When a free-standing 2D crystal of ScSiSe<sub>3</sub> (No. 148) (number of layers: 2) is calculated with HSE12, the computed band-gap energy is 2.44 eV.
We ran HSE06 on the (11-20) face of InCdSbS (No. 160) (6.6 Å thick film) and found that its computed band-gap energy is 1.76 eV.